{"compound": "Si0.5Ge0.5(100), with OH on each dimer's Si and H on its Ge, on alternate sides of the row", "system": "recoil ejection of GeH from the surface, kick along the outward normal to the group GeH as a whole, which has 1 Ge-Ge and 2 Ge-Si bonds to the surface and whose Ge lies 2.12 Å below the highest atom, 1.22 nm² cell at 0 K, one trajectory after a recoil of 8.166 eV", "method": "r2SCAN molecular dynamics", "force pulling the GeH back (at 144.74 fs) [eV/Å]": 0.31, "force pulling the GeH back (at 182.16 fs) [eV/Å]": -0.89}